DFT results

When a sheet of SnHgSe2 in R3m (1 layer) is calculated with rev-vdW-DF2 (remark: doubtful), the valence band maximum below the vacuum level is 5.07 eV.
When the (010) surface of MoPAs in Cmc21 (22.9 Å film) is calculated with r2SCAN, the average nearest-neighbour interatomic distance is 2.361 Å, the height difference between the highest and lowest nuclei in the film is 21.99 Å and the min. internuclear distance is 2.277 Å.
We ran LDA on a bromine dopant on a tellurium site in Sc₅SbTe₄ in #87 (substituted fraction x = 1/12) (remark: doubtful: it includes the strain energy of another functional's geometry) and found that its substitution energy is 0.24 eV.
When the neutral sulfur self-interstitial in In₂Ga₃P₃S₃ in #6 (33-atom simulation cell) is calculated with PBEsol, the calculated largest energy gap near the Fermi level is 1.246 eV and the calculated energy separation between the highest filled and lowest empty states is 1.246 eV.
We ran r²SCAN+rVV10+SOC on a neutral iridium-site vacancy in WMoRu₄Ir₂ in #38 (32 atoms per supercell, pure elements as reference) (remark: doubtful: it includes the strain energy of another functional's geometry) and found that its ΔE_f is 3.93 eV.
When a neutral Ni vacancy (site 2 of 2) in Ni4Cu3 in I4/mmm (35-atom cell, Cu-rich) is calculated with PBEsol, the ΔE_f is 1.56 eV.
We ran vdW-DF2 on a neutral indium-site vacancy (site 1 of 4) in RhIn₅ in #51 (24-atom host supercell, Rh-rich regime) (remark: doubtful: it includes the strain energy of another functional's geometry) and found that its ΔE_f is -0.54 eV.
When a tin dopant on an indium site in In₂Bi₂Te₅ in #164 (substituted fraction x = 1/8) is calculated with r²SCAN+D3(BJ) (remark: doubtful), the near-Fermi-level density of states (DOS, window half-width ≈ 0.4 eV) is 0.325 states/eV per atom.
We ran MS-B86bl on Mg₄ScTi₃Rh₄Pt₄ in #111 and found that its calculated bandgap is 0.00 eV.
We ran PBEsol on Ni₁₅Sn₄Sb in #123 (remark: doubtful: the average over energy may be far from the value at the Fermi level itself, and can even change the other way) and found that its near-Fermi-level density of states (DOS, window half-width ≈ 0.4 eV) is 0.648 states/eV per atom.
When a (100) slab of SrAg₅Se₄ in #71 (8.4 Å slab) is calculated with HSE06, the valence band maximum below the vacuum level is 4.88 eV.
We ran r²SCAN+rVV10 on a (100) slab of ZrTiPd in #129 (7.9 Å slab) (remark: doubtful: the average over energy may be far from the value at the Fermi level itself, and can even change the other way) and found that its near-Fermi-level density of states (DOS, window half-width ≈ 0.2 eV) is 0.937 states/eV per atom.
We ran r2SCAN on Ti₃Re₈Al in #156 and found that its E_form is -0.21 eV per atom.
When an arsenic dopant on a nitrogen site (site 1 of 2) in hexagonal Cr₂N (dopant: As, 11.1%) is calculated with PBEsol+DMFT, the largest paramagnetic-state d-shell local moment at long times is 0.399 Bohr magnetons and the maximum instantaneous local moment of a d shell is 2.055 Bohr magnetons.
When Mg2ZnS2Se in Cmc21 is calculated with vdW-DF-cx (remark: doubtful: it includes the strain energy of another functional's geometry), the E_form is -1.22 eV per atom.
When Co₄Al₂SiGe₃ in #8 is calculated with r2SCAN, the E_form is -0.27 eV per atom.
We ran PBEsol on Mg₃Pt₂PdGa₃ in #189 and found that its near-Fermi-level density of states (DOS, window half-width ≈ 0.2 eV) is 0.383 states/eV per atom.
We ran HSE06 on a (10-11) slab of NiSn in #191 (11.4 Å slab) and found that its calculated bandgap is 0.00 eV.
When Ir₈Al₇Co in #227 (far configuration) is calculated with CHGNet 0.3.0 (machine-learned potential), the E_int of the pair (< 0 for attraction) is 0.100 eV.
We ran PBEsol+DMFT on TiTaNiAl5 in P4/mmm and found that its largest paramagnetic-state d-shell local moment at long times is 0.418 Bohr magnetons and its maximum instantaneous local moment of a d shell is 1.692 Bohr magnetons.
When BaSr₂Al₂SnO₉ in #164 is calculated with MACE-MPA-0 (machine-learned potential), the Hill shear modulus is 71.34 GPa, the Young's modulus (Voigt–Reuss–Hill average) is 184.4 GPa, the elastic constant C11 is 246.5 GPa, the elastic constant C12 is 102.1 GPa, the elastic constant C13 is 97.76 GPa and the elastic constant C33 is 242.9 GPa.
We ran HSE06 on neutral antisite copper on the platinum sublattice (next to 10 Cu and 2 Pt) in Pt₃Cu₅ in #65 (32-atom host supercell, Pt-rich regime) (remark: doubtful: it includes the strain energy of another functional's geometry) and found that its ΔE_f is 0.43 eV.
When an aluminum dopant on a magnesium site in CaMgCu in #57 (substituted fraction x = 1/8) is calculated with HSE06, the near-Fermi-level density of states (DOS, window half-width ≈ 0.4 eV) is 0.408 states/eV per atom.
When neutral antisite niobium on the tantalum sublattice (site 2 of 2) in Ta₂NbV₂N₅ in #156 (40-atom simulation cell) is calculated with r²SCAN+D3(BJ)-ATM, the near-Fermi-level density of states (DOS, window half-width ≈ 0.4 eV) is 0.121 states/eV per atom.